Simulation summary

compound & symmetry & functional & remark & bulk modulus [GPa] \\
\hline
BeZnS2 & Pmn21 & SG4 & - & 87 \\
ScCuSi & P63/mmc & PET-MAD-S 1.6 (machine-learned potential) & - & 101 \\
trigonal NaCaLaCl6 & P3 & PET-MAD-S 1.6 (machine-learned potential) & - & 41 \\
tetragonal Mg2ScPt3 & P4/mmm & DFT-HSE06 & - & 135 \\
triclinic ordered Mo0.5W0.5V4 & P-1 & DFT-PBEsol & - & 215 \\
orthorhombic SrAu2InSn & Imm2 & DFT-PBEsol & - & 66 \\
MgPbP2 & I-42d & DFT-r2SCAN & - & 55 \\
cubic Ti6ZnSn & Pm-3 & PET-OMAD-S (machine-learned potential) & - & 110 \\
InGaAlBAs2N2 & P1 & PET-MAD-S 1.6 (machine-learned potential) & - & 73 \\
Be3Cd3Se2Te4 & P3m1 & PET-MAD-S 1.6 (machine-learned potential) & - & 46 \\
Ti4NbCo & P4/mmm & DFT-PBEsol & - & 145 \\
orthorhombic ordered Ba0.25Sr0.75S & Cmmm & DFT-PBEsol & - & 51 \\
cubic MnRhTe & F-43m & MACE-MPA-0 (machine-learned potential) & - & 120 \\
monoclinic AlInSi2S6 & Cm & PET-MAD-S 1.6+D3(BJ) (machine-learned potential) & - & 36 \\
tetragonal Ti4VIr3 & I4/mmm & PET-OMat-S (machine-learned potential) & - & 200 \\
tetragonal Ag2HgGeS4 & I-4 & DFT-PBEsol & - & 65 \\
TaIr & Pnma & DFT-PBEsol & - & 263 \\
Nb5TaIr2 & P-4m2 & DFT-PBEsol & - & 243 \\
tetragonal BaPdZn2Si & I4mm & DFT-HSE06 & - & 66 \\
InAl5N6 & R3 & DFT-r2SCAN & - & 198 \\
cubic Rb2SiH6 & Fm-3m & PET-OMAD-S (machine-learned potential) & - & 17 \\
monoclinic Cd2Hg4SeS5 & Cm & DFT-PBEsol & - & 58 \\
tetragonal GdSnO & P4/nmm & DFT-PBEsol & - & 74 \\
triclinic AcAg2BSeS3 & P1 & DFT-PBEsol & - & 75 \\
orthorhombic Pt3Pd3Ge2Si & Amm2 & DFT-PBEsol & - & 206 \\
tetragonal ordered Cd0.8Mg0.2Te & I-4m2 & PET-OMAD-S (machine-learned potential) & - & 39 \\
trigonal HfV3Al2C2 & P3m1 & DFT-PBEsol & - & 169 \\
trigonal ScTlGeI6 & P312 & DFT-PBEsol & - & 16 \\
LiPbSeI & R3m & PET-MAD-S 1.6 (machine-learned potential) & - & 26 \\
trigonal Mg4PbSiO8 & P3m1 & PET-OMAD-S+D3(BJ) (machine-learned potential) & doubtful: the cell is unstable against strain in DFT & 110 \\
monoclinic Ag6AsPS8 & Pm & DFT-PBEsol & - & 58 \\
Au9CdIn2 & P-3m1 & MACE-MPA-0 (machine-learned potential) & - & 110 \\